Simulation summary

formula, space group, method, result
BaPd6In4, P-6m2, r2SCAN meta-GGA, CIELAB lightness L* 80; CIELAB a* 1; b* 5; chroma in the CIE L*a*b* colour space 5
Ba3InSb3, #64, r2SCAN+rVV10, energy separation ΔE to the next valence band 0.00 eV
KPaN2, #166, HSE06 hybrid DFT, computed direct band gap 3.65 eV; computed band gap including spin-orbit coupling 2.97 eV; computed SOC-corrected minimum direct gap 3.43 eV
Pt5TlP, #123, r2SCAN meta-GGA, average interband ε₂ between 800 and 2500 nm 35
Sr2LaPd4Ge4, #71, r2SCAN meta-GGA, ε2 at 0.5 eV excluding the intraband (Drude) term 45; ε2 at 0.75 eV excluding the intraband (Drude) term 35; ε2 at 1 eV excluding the intraband (Drude) term 29; ε2 at 1.25 eV excluding the intraband (Drude) term 31; ε2 at 1.5 eV excluding the intraband (Drude) term 19; ε2 at 2 eV excluding the intraband (Drude) term 11
La4CoAg3, P4/mmm, r2SCAN meta-GGA, B0 54 GPa
Au2SnP2, #63, r2SCAN meta-GGA, Au 5d orbital occupancy per atom 9.5; Au 5d-band center vs. EF (occupied states) -5.06 eV; Sn 5s orbital occupancy per atom 1.8; Sn 5s-band center vs. EF (occupied states) -6.75 eV; Sn 5p orbital occupancy per atom 2.5; Sn 5p-band center vs. EF (occupied states) -2.94 eV
C2H8Li2N8O8, #15, r2SCAN+rVV10, computed E_gap 1.56 eV
La2Zn4Ga3Sn, #115, r2SCAN meta-GGA, formation energy from the elements -0.55 eV per atom
LaRhZnGe2, I-4m2, r2SCAN meta-GGA, "optical dielectric constant (real part, 633 nm) 2.6; imaginary part of the dielectric constant at a wavelength of 633 nm 18"
Na2MnBr6, #14, r2SCAN+U+rVV10, local magnetic moment on Mn 3.58 μB
LiPd4HgP, #123, r2SCAN meta-GGA, volume 15.5 A^3/atom